Crystal	Case	Method	Remark	E(pre-reaction complex) − E(surface) − E(gas-phase reactant) [eV]	Overall reaction energy ΔE (isolated reactants → isolated products) [eV]	Energy of the adsorbed products relative to the separated reactants, prior to desorption [eV]	Energy change on desorption of the product molecule (adsorbed → gas) [eV]
α-cristobalite SiO2(101) surface with 4.9 single silanol groups/nm²	reaction O-H* + SiHMe3 → O-SiMe3* + H2 (first ligand exchange), A_cell = 1.63 nm²	HSE06-D3(BJ)//r2SCAN+rVV10	not checked against measurements	-0.49	-1.34	-1.42	0.09